First-principles data

- Nb3Co2Cu [P4/mmm]: DFT-PBEsol computed band gap 0.0 eV
- Ga3NPSb [P3m1], (11-20) surface, 5.6 Å film: r2SCAN+SOC ionization energy 5.0 eV